DFT results

Ba1 Br9 Cs3 Sr2 (P-3m1, #164) | r2SCAN + SOC | valence-band spin-splitting energy: 0.00 meV | spin-splitting parameter α of the valence band: 0.00 eV Å | spin-orbit-induced spin splitting in the conduction band: 0.00 meV | spin-splitting coefficient αCB: 0.00 eV Å